Calculated properties

| formula | symmetry | theory | remark | formation energy [eV per atom] |
|---|---|---|---|---|
| SnGe2SeTe2 | P3m1 | rSCAN | doubtful: it includes the strain energy of another functional's geometry | -0.16 |
| Ge<sub>7</sub>C | Cm | MS2 | doubtful: it includes the strain energy of another functional's geometry | 0.29 |